compound; space group; functional; remark; result
triclinic C16H11Cl4CsO6; P-1, No. 2; r2SCAN+rVV10; -; "electric field gradient (EFG) Vzz at cesium nuclei 9.64 ×10²¹ V/m²; EFG asymmetry (Cs) 0.29; magnitude of CQ(Cs) 0.800 MHz; highest NQR transition frequency for Cs 0.170 MHz"
hexagonal ScMn6Si6 (scandium manganese silicide); P6/mmm, No. 191; DFT (r2SCAN); metallic, and in good metals electrons carry most of the heat; "B/G ratio 1.28; longitudinal sound velocity vL 7.89 km/s; shear sound velocity 4.88 km/s; Debye-averaged speed of sound 5.38 km/s; θD 682 K; κL,min 1.8 W/m-K"
Re4O9Cl8; P-1; r2SCAN+rVV10; -; "calculated direct gap Eg^dir 1.13 eV; calculated fundamental gap including spin–orbit effects 1.08 eV"
tetragonal Ir3CuGa4 intermetallic; I4/mmm, No. 139; DFT (r2SCAN); -; bulk resistivity times mean free path along the axis where the product is largest 34.6 ×10⁻¹⁶ Ω m²